Calculated properties

Within LAK on r²SCAN geometries, Sb-doped ZnTe (F-43m, 6.25% of Te sites substituted, 1.1×10²¹ cm⁻³) (ordered doping with neutral centers, lattice parameters constrained to undoped r2SCAN+rVV10 values, excluding spin-orbit coupling) (remark: not checked against measurements) is found to have a Sb p level center in the VB relative to the VBM of -0.63 eV, a bottom of the Sb p level in the valence band (above the valence band edge) of -0.91 eV, a top of the Sb-p-derived valence-band states above the valence band maximum of -0.32 eV, a Sb p level filling (valence band) of 100 % and a share on Sb of the Sb p level in the valence band of 32 %.